Simulation summary

| crystal | symmetry | method | remark | result |
|---|---|---|---|---|
| Rb$_{2}$TaSBr$_{5}$ | No. 107 | TASK | doubtful | hole mass (harmonic mean over directions) 1.469 m_e |
| BiSeI (bismuth selenoiodide) | No. 186 | optB86b-vdW | - | hole mass (harmonic mean over directions) 0.962 m_e |
| RbInBr$_{6}$ | No. 1 | r2SCAN meta-GGA | doubtful | hole mass (harmonic mean over directions) 3.040 m_e |
| Ca$_{2}$VI$_{6}$ | No. 162 | rVV10 | doubtful | hole mass (harmonic mean over directions) 2.814 m_e |
| SnHfSi$_{2}$O$_{8}$ | No. 10 | DFT-LDA | - | hole mass (harmonic mean over directions) 1.490 m_e |
| LaLuTa$_{2}$O$_{8}$ | No. 5 | mTASK | - | hole mass (harmonic mean over directions) 1.840 m_e |
| Cs$_{2}$NaLiZn$_{2}$Se$_{4}$ | No. 21 | r2SCAN meta-GGA | - | hole mass (harmonic mean over directions) 0.724 m_e |
| BaMg$_{3}$S$_{4}$ | No. 194 | BEEF-vdW | - | hole mass (harmonic mean over directions) 0.502 m_e |
| NaAuBaTeSe | No. 3 | DFT (PBEsol) | doubtful | hole mass (harmonic mean over directions) 0.711 m_e |
| CdMg$_{2}$S$_{2}$O | No. 8 | r²SCAN+D3(BJ) | - | hole mass (harmonic mean over directions) 0.565 m_e |
| LiTiRuBi | No. 216 | DFT-LDA | - | hole mass (harmonic mean over directions) 0.748 m_e |
| Ca3Sn2PbS6 | C2/m | HSE06 hybrid DFT | doubtful: the gap is so narrow that the bands may be inverted | hole mass (harmonic mean over directions) 0.052 m_e |
| Cs$_{2}$CaTe$_{2}$ | No. 72 | r2SCAN meta-GGA | - | hole mass (harmonic mean over directions) 1.181 m_e |
| CsRbO$_{2}$ | No. 44 | DFT-LDA | - | hole mass (harmonic mean over directions) 1.498 m_e |
| KRbSrCd$_{2}$S$_{4}$ | No. 8 | r2SCAN meta-GGA | doubtful | hole mass (harmonic mean over directions) 1.123 m_e |
| Be2GeSiP4 | I-4 | r2SCAN meta-GGA | - | hole mass (harmonic mean over directions) 0.284 m_e |
| Sr3AsBr3 | Pm-3m | r2SCAN meta-GGA | - | hole mass (harmonic mean over directions) 0.413 m_e |
| LiCuAl$_{2}$Se$_{4}$ | No. 82 | r2SCAN meta-GGA | - | hole mass (harmonic mean over directions) 0.839 m_e |
| Rb$_{2}$K$_{2}$Ag$_{2}$AsP | No. 6 | r²SCAN+rVV10 | doubtful | hole mass (harmonic mean over directions) 3.021 m_e |
| AlSbSiSe | P3m1 | SCAN+rVV10 | - | hole mass (harmonic mean over directions) 0.367 m_e |
| AuAlSe$_{2}$O$_{8}$ | No. 12 | DFT (PBEsol) | doubtful | hole mass (harmonic mean over directions) 4.011 m_e |
| Sr$_{5}$Ca$_{3}$N$_{4}$Se | No. 8 | r²SCAN+D3(BJ)-ATM | - | hole mass (harmonic mean over directions) 0.653 m_e |
| CsRbCaClI$_{3}$ | No. 44 | MS2 | doubtful | hole mass (harmonic mean over directions) 1.674 m_e |
| LiCu3TiTe4 | P-43m | r2SCAN meta-GGA | - | hole mass (harmonic mean over directions) 0.455 m_e |
| BeCuAgSiS$_{4}$ | No. 82 | DFT (PBEsol) | - | hole mass (harmonic mean over directions) 0.498 m_e; shear modulus (Hill average) 33.10 GPa; Young's modulus (Hill average) 88.17 GPa; highest zone-centre vibration of the computed cell 563.1 cm⁻¹; energy of mixing from BeCu2SiS4 and BeAg2SiS4 in the I-42m structure 18.52 meV/atom; Poisson's ratio (Hill average) 0.332 |
| Cs2Rb2TlBr5 | C2 | r2SCAN meta-GGA | doubtful | hole mass (harmonic mean over directions) 1.524 m_e |
| NaBr$_{3}$ (sodium tribromide) | No. 2 | r2SCAN meta-GGA | doubtful | hole mass (harmonic mean over directions) 2.603 m_e |
| In$_{2}$Ga$_{3}$P$_{5}$ | No. 160 | r2SCAN meta-GGA | - | hole mass (harmonic mean over directions) 0.253 m_e |
| Cd$_{2}$Hg$_{2}$ZnTe$_{5}$ | No. 160 | r2SCAN meta-GGA | doubtful: the gap is so narrow that the bands may be inverted | hole mass (harmonic mean over directions) 0.080 m_e |
| GeSiS4 | I-4 | mTASK | - | hole mass (harmonic mean over directions) 1.357 m_e |
| AuBS$_{2}$ | No. 122 | DFT-LDA | - | hole mass (harmonic mean over directions) 0.582 m_e |
| Cs$_{2}$LiOCl | No. 123 | DFT (PBEsol) | doubtful | hole mass (harmonic mean over directions) 1.203 m_e |